DFT results

SrNiAlSi$_2$ (space group I$\bar{4}$m2, No. 119)
functional: r²SCAN
absorption of a small sphere in water (400 to 700 nm): 14 μm²/μm³
absorption of a small sphere in water (700 to 1350 nm): 7.1 μm²/μm³

YSc3Fe (space group Pm-3m)
functional: r²SCAN
absorption of a small sphere in water (400 to 700 nm): 15 μm²/μm³
absorption of a small sphere in water (700 to 1350 nm): 6.8 μm²/μm³

CoRh$_2$Al$_4$ (space group P4/mmm, No. 123)
functional: r²SCAN
absorption of a small sphere in water (400 to 700 nm): 22 μm²/μm³
absorption of a small sphere in water (700 to 1350 nm): 6.2 μm²/μm³

TaGe (space group Immm, No. 71)
functional: r²SCAN
absorption of a small sphere in water (400 to 700 nm): 12 μm²/μm³
absorption of a small sphere in water (700 to 1350 nm): 4.2 μm²/μm³

Ca$_2$AuGe (space group P4/mmm, No. 123)
functional: r²SCAN
absorption of a small sphere in water (400 to 700 nm): 33 μm²/μm³
absorption of a small sphere in water (700 to 1350 nm): 3.4 μm²/μm³

Sc$_2$MgAg (space group P4/mmm, No. 123)
functional: r²SCAN
absorption of a small sphere in water (400 to 700 nm): 26 μm²/μm³
absorption of a small sphere in water (700 to 1350 nm): 7.8 μm²/μm³

Ba8RhAu2Ga (space group Cmmm)
functional: r²SCAN
absorption of a small sphere in water (400 to 700 nm): 44 μm²/μm³
absorption of a small sphere in water (700 to 1350 nm): 7.5 μm²/μm³

CaNiIn6 (space group P4/mmm)
functional: r²SCAN
absorption of a small sphere in water (400 to 700 nm): 11 μm²/μm³
absorption of a small sphere in water (700 to 1350 nm): 5.0 μm²/μm³

Sc$_6$PdAu$_5$ (space group Cmmm, No. 65)
functional: r²SCAN
absorption of a small sphere in water (400 to 700 nm): 28 μm²/μm³
absorption of a small sphere in water (700 to 1350 nm): 8.4 μm²/μm³

La$_3$CoAg (space group C2/m, No. 12)
functional: r²SCAN
absorption of a small sphere in water (400 to 700 nm): 17 μm²/μm³
absorption of a small sphere in water (700 to 1350 nm): 4.6 μm²/μm³

Li$_2$AuTl (space group F$\bar{4}$3m, No. 216)
functional: r²SCAN
absorption of a small sphere in water (400 to 700 nm): 46 μm²/μm³
absorption of a small sphere in water (700 to 1350 nm): 2.7 μm²/μm³

Mg3CuSi2 (space group Pnma)
functional: r²SCAN
absorption of a small sphere in water (400 to 700 nm): 16 μm²/μm³
absorption of a small sphere in water (700 to 1350 nm): 5.1 μm²/μm³

Sc4Ru2CuGa (space group R-3m)
functional: r²SCAN
absorption of a small sphere in water (400 to 700 nm): 16 μm²/μm³
absorption of a small sphere in water (700 to 1350 nm): 8.4 μm²/μm³

Ag$_4$AuZn (space group Amm2, No. 38)
functional: r²SCAN
absorption of a small sphere in water (400 to 700 nm): 27 μm²/μm³
absorption of a small sphere in water (700 to 1350 nm): 1.4 μm²/μm³

Sr$_2$Pd$_2$Pt (space group Immm, No. 71)
functional: r²SCAN
absorption of a small sphere in water (400 to 700 nm): 16 μm²/μm³
absorption of a small sphere in water (700 to 1350 nm): 7.0 μm²/μm³

Mg$_8$Au$_2$In$_3$ (space group Cmmm, No. 65)
functional: r²SCAN
absorption of a small sphere in water (400 to 700 nm): 14 μm²/μm³
absorption of a small sphere in water (700 to 1350 nm): 3.3 μm²/μm³

FeNp$_2$N$_3$ (space group Immm, No. 71)
functional: r²SCAN
absorption of a small sphere in water (400 to 700 nm): 18 μm²/μm³
absorption of a small sphere in water (700 to 1350 nm): 8.1 μm²/μm³

CoRh$_4$Zn$_2$Ge (space group P4/mmm, No. 123)
functional: r²SCAN
absorption of a small sphere in water (400 to 700 nm): 13 μm²/μm³
absorption of a small sphere in water (700 to 1350 nm): 4.3 μm²/μm³

MgPd$_5$Te (space group P4/mmm, No. 123)
functional: r²SCAN
absorption of a small sphere in water (400 to 700 nm): 17 μm²/μm³
absorption of a small sphere in water (700 to 1350 nm): 2.5 μm²/μm³

MgNiPt$_2$ (space group P4/mmm, No. 123)
functional: r²SCAN
absorption of a small sphere in water (400 to 700 nm): 16 μm²/μm³
absorption of a small sphere in water (700 to 1350 nm): 3.4 μm²/μm³

RhZn (space group Pm-3m)
functional: r²SCAN
absorption of a small sphere in water (400 to 700 nm): 20 μm²/μm³
absorption of a small sphere in water (700 to 1350 nm): 7.0 μm²/μm³

La$_2$Cu$_3$ZnGa$_4$ (space group P$\bar{4}$m2, No. 115)
functional: r²SCAN
absorption of a small sphere in water (400 to 700 nm): 20 μm²/μm³
absorption of a small sphere in water (700 to 1350 nm): 6.2 μm²/μm³

LaZrIr (space group P4/nmm, No. 129)
functional: r²SCAN
absorption of a small sphere in water (400 to 700 nm): 14 μm²/μm³
absorption of a small sphere in water (700 to 1350 nm): 6.7 μm²/μm³

ordered Pd$_3$Te$_{0.5}$Se$_{0.5}$ (space group Amm2, No. 38)
functional: r²SCAN
absorption of a small sphere in water (400 to 700 nm): 18 μm²/μm³
absorption of a small sphere in water (700 to 1350 nm): 5.7 μm²/μm³